1. Bi2Ca3NaH (Immm): r2SCAN lattice constant a 4.622 Å, lattice constant b 4.753 Å, lattice constant c 17.02 Å, density 4.994 g/cm³, mean distance to the nearest neighbour 2.766 Å, shortest distance between two atoms 2.311 Å
2. Al2Ga5As5Sb2 (Cm), neutral As-site vacancy (site 4 of 5), 42-atom supercell: PBEsol computed gap between filled and empty levels 0.000 eV
3. W4MoAl2 (R-3m): r2SCAN density 13.46 g/cm³, mean distance to the nearest neighbour 2.633 Å, lattice constant a 4.462 Å, lattice constant c 19.01 Å, mean distance from W to its 8 nearest neighbours 2.720 Å, mean distance from Mo to its 8 nearest neighbours 2.706 Å
4. Co2Ni3Al2 (C2/m), (100) surface, 7.5 Å film: PET-OMat-S (machine-learned potential) surface energy 2.31 J/m²
5. V3S2 (I4/mmm): r²SCAN+D3(BJ) lattice constant a 3.074 Å, lattice constant c 15.10 Å, density 5.048 g/cm³, mean distance to the nearest neighbour 2.392 Å, mean spacing of the layers 7.552 Å
6. Ir7Nb5 (Pmm2), Ag at the Ir position (site 5 of 5), site fraction 1/14: GAM (remark: doubtful: it includes the strain energy of another functional's geometry) substitution energy 2.08 eV
7. LaIr2Zn2B (P4/mmm), Sr substituting for La, 1 in 4: PBEsol density of states within about 0.4 eV of the Fermi level 0.304 states/eV per atom
8. Mo7Ag (C2/m), neutral Mo-on-Ag antisite, 32-atom cell: HSE06 density of states within about 0.4 eV of the Fermi level 0.489 states/eV per atom
9. Pd9Te16N2 (C2/m), dopants close together: N12 (remark: doubtful: it includes the strain energy of another functional's geometry) interaction energy of the pair (negative for attraction) -0.453 eV
10. ZnRuLa (P-62m): r2SCAN density of states within about 0.2 eV of the Fermi level 0.604 states/eV per atom
11. RuCo8S8 (I4/mmm), Te substituting for S (4-fold site), 1 in 16: r2SCAN lattice constant a 6.976 Å, lattice constant c 9.882 Å, mean distance from the doped site to its 4 nearest neighbours 2.356 Å, change in volume per atom 2.702 %
12. TiPtCuAl (F-43m), (110) surface, 8.6 Å film: mTASK density of states within about 0.2 eV of the Fermi level 0.398 states/eV per atom
13. Pt6IrFe(100) surface (I4/mmm), 5.8 Å thick film: HISS (remark: doubtful: it includes the strain energy of another functional's geometry) surface energy 2.43 J/m²
14. Y4Se3STe2 (C2): HSE06 density 4.617 g/cm³, mean distance to the nearest neighbour 2.831 Å, lattice constant a 6.988 Å, lattice constant b 13.46 Å, lattice constant c 6.987 Å, β of the conventional cell 105.7 °
15. half-Heusler NiTiGe: PBEsol bulk modulus 161 GPa
16. Bi2Sb4SeTe8, neutral antisite Te on the Bi sublattice (next to 2 Se and 4 Te) in a sheet, 30-atom supercell: PBEsol (remark: doubtful) work function 4.51 eV
17. Zn2SiO4(100) surface (I-42m), 11.8 Å thick film: HSE06 computed band gap 4.11 eV; vs measured: bulk Zn2SiO4 (willemite, R-3): band gap 5.4 eV
18. In2IrSr, (001)-oriented slab, thickness ~8 Å, Al replacing the outermost In atoms: r2SCAN density of states within about 0.2 eV of the Fermi level 0.448 states/eV per atom
19. Ga3Ti5(101) surface (I4/mcm), 4.4 Å thick film: r2SCAN magnetic moment 0.71 μB per atom
20. PuK2Cl6(110) surface (C2/m), 11.7 Å thick film: PBEsol (remark: doubtful: the cells may differ in a second way, such as a distortion that only some of them made, so their differences needn't come from the stated change) distance between the film's outermost nuclei 8.537 Å
21. AlGa4Ir (I4/mcm), Si at the Ga position, site fraction 1/16: r2SCAN substitution energy 0.07 eV
22. Fe3MnN4 (I-42m), Cr at the Mn position, site fraction 1/4: PET-OMat-S (machine-learned potential) substitution energy -0.14 eV
23. Rh9TaPu2 (P-3m1): PBEsol+D3(BJ) computed band gap 0.00 eV
24. Rh4Pt5 (I4/mmm), (110) surface, 11.6 Å film: TASK density of states within about 0.2 eV of the Fermi level 1.781 states/eV per atom
25. Au3Mg2Ca3 (P-31m), neutral antisite Ca on the Au sublattice, 48-atom supercell: r2SCAN mean outward shift of the defect site's first shell of neighbours 0.153 Å, largest shift of a host atom 0.470 Å
26. CuRh4Sc3 (R-3m): HSE06 density of states within about 0.2 eV of the Fermi level 0.303 states/eV per atom
27. ZrPdAs (P31m), neutral As-on-Pd antisite, 27-atom cell, from the pure elements: HSE06 (remark: doubtful: it includes the strain energy of another functional's geometry) formation energy 1.62 eV
28. In2ScYN4 (P4mm), Si at the In position (site 1 of 2), site fraction 1/8: HSE06 computed widest gap near the Fermi level 1.301 eV, computed gap between filled and empty levels 0.000 eV
29. CaYPt2 (P4/mmm), (110) surface, 9.8 Å film: HISS+SOC density of states within about 0.2 eV of the Fermi level 0.396 states/eV per atom
30. CoCl3, neutral Cl vacancy in a sheet, 32-atom cell: N12-SX net spin moment of the cell 3 μB
31. In3Pt2PdTi3 (P-6): MACE-MPA-0 (machine-learned potential) shear modulus (Hill average) 36.66 GPa, Young's modulus (Hill average) 100.3 GPa, highest zone-centre vibration of the computed cell 209.2 cm⁻¹, Poisson's ratio (Hill average) 0.368, longitudinal speed of sound in a polycrystal 4.169 km/s, transverse speed of sound in a polycrystal 1.905 km/s
32. Cu15Ni (P-6m2), neutral Cu-site vacancy (site 3 of 5), 48-atom supercell: r2SCAN density of states within about 0.4 eV of the Fermi level 0.359 states/eV per atom